Calculated properties

Task: estimate the bond-order (force field) result for Cd2ZnTe3 (space group I-4m2) (-2% uniaxial strain along [001]).
Answer: lowest optical phonon at the zone centre (negative if imaginary) 60.53 cm⁻¹